Simulation summary

HSE06 at r2SCAN's lattice run on indium phosphide (InP), Cd_In-O_P, charge 0, C3v symmetry (remark: the structure may be metastable in r2SCAN) finished: ⟨d(O–In)⟩ (defect O, 3 neighbors, 64-site cell, 1 k-point) = 2.203 Å
ωB97M-V/SMD//B3LYP-D4 with no outer waters run on aqueous [Ga(C6H5O)(H2O)5]²⁺ ion, octahedral, singlet, ligand bound by 1 phenolic O; ligand, in any protonation state: phenolate finished: Wiberg bond order from Ga to the ligand's phenolic O = 0.60, lowest Ga–OH2 Wiberg bond index = 0.37, Ga–H₂O Wiberg bond order (highest value) = 0.38
GGA-PBEsol run on hydroxyl-terminated monoclinic HfO2(-111) with 2.3 terminal and 2.3 bridged OH per nm², band of the O-H stretch of OH bonded to two Hf (one mode per cell) at the reacting site after the step O-H* + HfCl4 → O-HfCl3* + HCl, 1.3 nm² cell (remark: such values missed their lab check in r2SCAN+rVV10; the product may have lower forms) finished: ν̃_harm = 3657 cm⁻¹
r2SCAN ΔSCF on r2SCAN+rVV10 geometries run on bare Ge(100) slab with p(2×2) dimer buckling, O atom (in ClMoO2; bonded to Mo) of the adsorbed product of the step MoO2Cl2 → MoO2Cl* + Cl*, coverage 0.78 per nm² (remark: its lab check passed, but had no case like this; the product may have lower forms; less sure, as electrons probably drifted into a level that the hole pulls down) finished: oxygen 1s ionisation energy referred to the adsorbate-free surface's vacuum level after calibration against a single measured line = 535.51 eV
HSE06 on r2SCAN geometries run on amorphous phase of In-Ga-Zn-O with 1:1:2 cation stoichiometry, Zn atom (neighbours O at 1.81, 1.89 and 1.91 Å; nearest metal In at 2.99 Å; 3.75 Å from the defect) at an O vacancy holding one H (charge 0; as H on metal; the missing O was bonded to 3 In and 1 Zn; nearest metals Zn at 1.9 Å, In at 2.2 Å, In at 2.8 Å, In at 3.4 Å and Zn at 3.8 Å) (remark: a learned potential made the glass; this form is never the stable one in HSE06) finished: l = 0 component of the spin population in the atom's PAW augmentation sphere = -0.004 electrons, p-electron spin moment of the atom within its PAW sphere = 0.002 electrons, d contribution to the atomic spin moment inside the PAW sphere = 0.013 electrons
r2SCAN on r2SCAN+rVV10 geometries run on α-cristobalite SiO2(101) with 4.9 single silanols per nm², adsorbed product of the step O-AlMe2* + O3 → O-AlMe(CH2-OOOH)* (earlier: AlMe3 monomer binds at O-H and loses Me as CH4), coverage 0.61 per nm² (remark: the product may have lower forms) finished: change in vacuum level on adsorption (after minus before) = 0.03 eV
RPBE run on C54 titanium disilicide, migration of the B_Si–V_Si pair, path: the lowest for long-range travel along one line (remark: not checked against measurements) finished: migration energy = 0.78 eV
DD-RSH-CAM run on zinc-blende GeSi, As_Ge center (remark: a further charge may be stable; this method missed its lab check) finished: maximum stable charge state = 1 e, lower end of the stable charge-state range = 0.00 e
rev-vdW-DF2//r2SCAN+rVV10 run on clean (110) facet of W, bis(tert-butylimido)bis(dimethylamido)molybdenum adsorbed on a full inhibitor layer of acetic acid (bound by AcOH → C2H3O2* + ½ H2; 7.4 per nm²), 1.48 nm² cell (remark: not checked against measurements) finished: molecular adsorption energy (negative if bound) = -0.57 eV
ωB97M-V//ωB97X-D3(BJ) run on the gas-phase dissociative electron attachment e⁻ + Rh(OMe)2 → Rh(OMe)⁻ + OCH3 (remark: not checked against measurements; a ground state's spin is unsure; spin-contaminated) finished: thermodynamic energy threshold E_thr at 0 K = 1.95 eV
PBE0-D3(BJ)//ωB97X-D3(BJ) run on electron-induced heterolytic cleavage GaHI2 → GaI2⁺ + H⁻ in the gas phase (remark: not checked against measurements) finished: thermodynamic energy threshold E_thr at 0 K = 9.74 eV
r²SCAN run on rutile TiO2 in P42/mnm, Se on O's site finished: Bader charge of the Se atom in charge state +6 = 2.06 e, Bader charge of the Se atom in charge state +4 = 1.19 e, Bader charge of the Se atom in charge state 0 = -0.68 e
GGA-PBEsol run on Sc-doped wurtzite GaN with Sc on 16.7% of cation sites, confined to alternate (0001) planes, stress-free, Ga40Sc8N48 cell, uniform polarization reversal through the layered hexagonal structure (remark: not checked against measurements) finished: ferroelectric switching barrier = 324.3 meV per formula unit, energy difference between the reversed and initial states at fixed dopant positions = 0.2 meV per formula unit
LAK on r2SCAN geometries run on a-InGaZnO4 cooled at a rate of 3 × 10¹² K/s, Ga atom (bonded to 4 O; to 5 O without the defect; 2.33 Å from the defect) at an O vacancy (charge +2; the missing O was bonded to 2 Ga and 2 Zn; nearest metals Ga at 2.1 Å, Zn at 2.2 Å, Zn at 2.3 Å, Ga at 2.3 Å and In at 3.4 Å) (remark: such values missed their lab check; a learned potential made the glass) finished: quadrupole interaction constant C_Q of the ⁷¹Ga nucleus = 19.4 MHz
ωB97M-V//ωB97X-D3(BJ) run on gaseous ZrOI, name: iodooxozirconium (remark: not checked against measurements) finished: vertical ionization energy = 7.11 eV, adiabatic ionization energy (AIE) = 7.06 eV
r2SCAN+rVV10//rev-vdW-DF2 run on SiBr3I* → SiBr3* + I* on the Si-terminated tetragonal MoSi2(112) surface (remark: the same calculation in rev-vdW-DF2 missed its lab check; an adsorbate has partly split) finished: energy barrier for the surface reaction from the adsorbed initial state = 0.53 eV
r2SCAN-D4//ωB97X-D3(BJ) run on gas-phase ion-pair formation e⁻ + ZnCl(OMe) → Zn(OMe)⁺ + Cl⁻ + e⁻ (remark: not checked against measurements) finished: thermodynamic energy threshold E_thr at 0 K = 9.34 eV
PBEsol + Boltzmann transport with a constant mean free path run on B2 CuSc, r2SCAN structure (remark: not checked against measurements) finished: [ρ(B) − ρ(0)]/ρ(0) (orbital, B ⊥ J, mean of three axes, Bλ = 100 T nm) = 0.66 %, [ρ(B) − ρ(0)]/ρ(0) (orbital, B ⊥ J, mean of three axes, Bλ = 1000 T nm) = 18 %, three-axis-averaged longitudinal orbital magnetoresistance at Bλ = 100 T·nm = 0.26 %, three-axis-averaged longitudinal orbital magnetoresistance at Bλ = 1000 T·nm = 5.1 %
PBEsol + Boltzmann transport run on theta-CuGa2 (remark: the same calculation in r2SCAN missed its lab check) finished: ρ_a(373 K), phonon-limited = 8.06 μΩ-cm, electrical resistivity due to phonon scattering at 373 K, current along c = 10.9 μΩ-cm, direction-averaged phonon-limited resistivity at 373 K = 8.82 μΩ-cm
a mean-field microkinetic model on r2SCAN+rVV10//rev-vdW-DF2 (worse than guessing on published processes) run on Mo((CH3)3CN)2Cl2/H2O2 thermal ALD process for Mo on Mo(110), doses: 10 Pa for 2 s then 100 Pa for 10 s, with 5 s purges (remark: this model missed its lab check; the model has no sink for the precursor's carbon, so any that stays limits growth; saturation is unsure, as dense layers rebuild the surface; no growth of Mo, with solid C favoured; that may be false, as this functional puts deposition too far uphill) finished: net growth per cycle of molybdenum at a deposition temperature of 100 °C = 0.00 atoms/nm²
PBE0-D3(BJ)//ωB97X-D3(BJ) run on gaseous Ni(O2CH)2, name: bis(formato)nickel (remark: not checked against measurements; a ground state's spin is unsure) finished: vertical ionization energy = 10.57 eV, adiabatic ionization energy (AIE) = 9.67 eV, vertical EA = 1.03 eV, EA_ad = 1.84 eV
r2SCAN-D4//ωB97X-D3(BJ) run on gaseous Hf(OH), name: hydroxohafnium (remark: not checked against measurements; not a one-electron transition, so may not be a spectrum's first strong band; more diffuse functions might bind the anion more; the ion is at best metastable) finished: negative-ion vertical detachment energy = 0.28 eV
r2SCAN-D4//PBE0-D3(BJ) run on gas-phase reaction SePhCl → SeCl + Ph (remark: not checked against measurements) finished: DH_298 (bond dissociation enthalpy) = 284.3 kJ mol⁻¹
rev-vdW-DF2 run on β-Si3N4(0001) with 6.0 NH2 and 6.0 NH per nm², band of the symmetric N-H stretch of weakly hydrogen-bonded NH2 bonded to Si (5 modes per cell) at the reacting site before the step N-H* + Hf(NMe2)4 → N-Hf(NMe2)3* + HNMe2, 1.5 nm² cell (remark: such values missed their lab check in r2SCAN+rVV10) finished: intensity-weighted harmonic frequency ΣI_iω_i/ΣI_i = 3392 cm⁻¹